LDA on r²SCAN+rVV10 geometries gives an isolated slab with 6 metal-atom layers built from bulk ferroelectric Pca21 Hf<sub>0.5</sub>Zr<sub>0.5</sub>O<sub>2</sub> in the (001) orientation (polar axis c, Hf and Zr in alternate planes, 1×2 cell, with 2 × (OH⁻ added on the positive face and H⁺ added on the negative face), doped with 2 Sm for Hf and 1 O vacancy per 53 Å² cell, dopants in the middle layers) (remark: not checked against measurements; the doped film is only metastable; includes a rearrangement of a face) an E<sub>sol</sub>, Sm from bixbyite Sm<sub>2</sub>O<sub>3</sub>, monoclinic HfO<sub>2</sub> given off of -0.153 eV per Sm.